Calculated properties

- SrThCl<sub>6</sub> [No. 148], sheared by +2.25% between the [11-20] and [0001] axes: r2SCAN lowest optical phonon at the zone centre (negative if imaginary) 51.08 cm⁻¹, mean electronic relative permittivity 2.764, long-wavelength refractive index (mean over directions) 1.663
- Li<sub>2</sub>Al<sub>2</sub>Se<sub>3</sub>Te [No. 5]: r2SCANh+SOC computed smallest direct gap 3.534 eV
- CdCoOS [P4/nmm]: HSE06 (remark: doubtful) formation energy -0.86 eV/atom
- MgY<sub>3</sub>O [No. 221]: PBEsol density 4.675 g/cm³, mean distance to the nearest neighbour 2.587 Å, lattice constant a 4.778 Å, mean distance from the Y site to its 2 nearest neighbours 2.389 Å
- BaPd2Ag4 [I4/mmm]: HSE06 volume 20.4 Å³/atom
- NaZnSb (sodium zinc antimonide) [No. 187]: PET-MAD-S 1.6 (machine-learned potential) lowest optical phonon at the zone centre (negative if imaginary) 61.25 cm⁻¹
- Ga<sub>2</sub>Al<sub>4</sub>N<sub>5</sub>P [No. 156], biaxial ε<sub>∥</sub> = +2.25%, (11-20) plane: optB88-vdW density of states within about 0.4 eV of the Fermi level 0.061 states/eV per atom
- Au2CdSiSeS2Te [Cm]: CAM-B3LYP highest zone-centre vibration of the computed cell 489.9 cm⁻¹
- Li<sub>4</sub>AgNI<sub>2</sub> [No. 71]: PBEsol volume 20.5 Å³/atom
- Na<sub>2</sub>PdS<sub>2</sub> [No. 71]: r2SCAN+D3(BJ) (remark: without LO-TO splitting) highest zone-center phonon frequency 337 cm-1
- La<sub>2</sub>TeS [No. 194]: PET-MAD-S 1.6 (machine-learned potential) elastic constant C44 44.92 GPa, Poisson's ratio (Hill average) 0.318, longitudinal speed of sound in a polycrystal 4.101 km/s, transverse speed of sound in a polycrystal 2.119 km/s, elastic Debye temperature 228.1 K
- NaHSe [P21/m]: PET-OMat-S (machine-learned potential) formation energy -0.60 eV/atom; vs lab value: NaHSe (II, R-3m): formation enthalpy -116.3 kJ/mol